Calculations on the (010) surface of LiO3 in Imm2 (9.9 Å film) with TASK (remark: doubtful) yield a work function of 6.4 eV.

Calculations on the Ni2TiSc(110) surface in P4/mmm (6.4 Å thin film) with BEEF-vdW yield a work function of 3.8 eV.

Calculations on Mn substituting for Cr in a sheet of CrI3 (1 in 8) with TPSS yield a work function of 5.6 eV.

Calculations on the Sc2SbS(11-20) surface in R3m (5.6 Å thin film) with DFT (LDA) yield a work function of 4.1 eV.